Simulation summary

Crystal & Symmetry & System & Theory & Remark & Result \\
\hline
reaction Ru(EtCp)2* → Ru(EtCp)* + (EtCp)* on Ru(10-15) & - & - & harmonic transition-state theory on RPBE//rev-vdW-DF2 & the reactant is unbound in this method, so this means little & lg(k$_{fwd}$/s⁻¹) at 200 °C 12.5; lg(k$_{fwd}$/s⁻¹) at 300 °C 12.5; lg(k$_{fwd}$/s⁻¹) at 400 °C 12.5 \\
ZnInGaO$_4$ & R3m, rhombohedral & sodium at an interstitial site & DFT-HSE06 & a lower state may be missing; this method missed its lab check & upper limit of the stable charge-state range 1 e; lowest stable defect charge state 0.00 e \\
ferroelectric orthorhombic HfO$_2$ & - & fluorine on the oxygen site next to an oxygen vacancy, minimum-energy configuration at every charge state & DFT-HSE06 & not checked against measurements & trap level E$_t$ − E$_v$ (+1/0) 5.08 eV; linear pressure coefficient of ε(+1/0) − E$_{VBM}$ 4 meV/GPa; linear pressure coefficient of E$_{CBM}$ − ε(+1/0) 4 meV/GPa \\
SiO$_2$ (amorphous, 4.1 surface OH per nm²) & - & C atom (in a molecule with no bond to the surface; bonded to H and 2 C) of intact adsorbed acetylacetone (enol), adsorbate coverage of 0.69 per nm² & HSE06 ΔSCF on r2SCAN+rVV10 geometries & its lab check passed, but had no case like this; one small patch, and a learned potential made the glass; the surface is metastable, as it has a lower form & BE(C 1s) relative to E$_{vac}$ of the surface prior to adsorption (single-line experimental calibration) 290.07 eV \\